Simulation summary

Formula  Symmetry  System  Functional  Remark  Hole effective mass m_h* harmonically averaged over directions [mₑ]
SrCaSb  I4/mmm  -  mBEEF  -  1.652
Sc2Si4O11  P-1  -  LDA  doubtful  5.491
CaS2C2O6H6  R-3  on the lattice of CaS2C2O6F6  rev-vdW-DF2  doubtful  5.252
C10H2F4O2S  P-1  -  GAM  doubtful  9.003
KCuSe  P4/nmm  -  GGA-PBEsol  doubtful: the gap is so narrow that the bands may be inverted  0.228
Cs2HgSe2  C2/m  keeping the Cs2HgPo2 lattice  AM05  doubtful: a control may not isolate what it is meant to, or may not be quite as described  1.956
NaAg3HfTe4  P-43m  uniaxial strain ∥ [001]: +0.8%  LDA  -  0.521
Sr3V2O8  C2  +0.8% (001) biaxial strain  r²SCAN  doubtful  2.169
MgSn5O6  P4mm  -  LDA  -  1.275
AgCuAl2S4  I-42m  +1% (001) biaxial strain  MS1  -  0.794
Sr2CaNAs  Imma  -  LDA  doubtful: the gap is so narrow that the bands may be inverted  0.178
C5H5ClIAs  P21/m  pressurized to 3 GPa  TASK  doubtful  3.981